Calculated properties

hybrid DFT (HSE06) run on h-boron nitride (#194), hydrogen interstitial defect (H_i), at the measured lattice, charge 0, spin 1/2, about C3v symmetry, nucleus: B with 1 H at 1.37 Å and 3 N at 1.48 Å, 1.37 Å from the atom with the most spin (remark: this charge is never the stable one; in a test radical the isotropic part was over 25% off the all-electron value) finished: smallest-magnitude principal value of the ¹¹B hyperfine tensor = -10.4 MHz, intermediate-magnitude principal value of the ¹¹B hyperfine tensor = -37.0 MHz, largest-magnitude principal value of A(¹¹B) = -37.0 MHz, core polarisation term of the ¹¹B isotropic HFCC = -5.97 MHz